Computed values

| crystal | symmetry | functional | net spin moment [Bohr magnetons per atom] |
|---|---|---|---|
| TlGaO2 | Ima2 | r2SCANh | 0.00 |